Simulation summary

1. Sr2PdGa7 (P-4m2): r²SCAN D(E_F) 0.31 per eV per atom
2. Sr2Au2SbP (P-6m2): r²SCAN+rVV10 D(E_F) 0.066 per eV per atom
3. La3NiSn (P63/mmc): r²SCAN D(E_F) 1.21 per eV per atom
4. ScZrAs2 (P4/mmm): r²SCAN D(E_F) 0.36 per eV per atom
5. Sr2Ca2CoFe3O12 (Pm): r²SCAN+U D(E_F) 0.13 per eV per atom
6. Sr2CuAsN (P21/m): r²SCAN D(E_F) 0.41 per eV per atom
7. ZnGa3Al12 (P4/mmm): r²SCAN D(E_F) 0.35 per eV per atom
8. Rh4IrPt4 (I4/mmm): r²SCAN D(E_F) 1.58 per eV per atom
9. Mg5Pd6Sn (Cmmm): r²SCAN D(E_F) 0.36 per eV per atom
10. YZr2Zn2 (Cmcm): r²SCAN D(E_F) 0.69 per eV per atom
11. TiVMn (Amm2): r²SCAN D(E_F) 0.71 per eV per atom
12. Sc3Mg12Ag (P4/mmm): r²SCAN D(E_F) 0.55 per eV per atom
13. ScZrCSe (P63mc): r²SCAN D(E_F) 0.45 per eV per atom
14. Ba4Ga5 (P63/mmc): r²SCAN D(E_F) 0.49 per eV per atom
15. LaCo5P3 (Cmcm): r²SCAN D(E_F) 0.43 per eV per atom
16. CeYb(PO4)2 (C2): r²SCAN+U D(E_F) 0.82 per eV per atom
17. Ba2Rh3Ir2B4 (Fmmm): r²SCAN D(E_F) 0.41 per eV per atom
18. Mg8Ir2Ag (C2/m): r²SCAN D(E_F) 0.33 per eV per atom
19. L12 Ni3In: r²SCAN D(E_F) 0.67 per eV per atom
20. Ti4Mo3Rh (Pmmm): r²SCAN D(E_F) 1.16 per eV per atom
21. La5Pd2O12 (C2/m): r²SCAN D(E_F) 0.38 per eV per atom
22. Cu2MnTe4 (Imma): r²SCAN D(E_F) 0.62 per eV per atom
23. Mg5Cu3 (P4/mmm): r²SCAN D(E_F) 0.27 per eV per atom
24. Rh2Bi3 (P63/mmc): r²SCAN D(E_F) 0.55 per eV per atom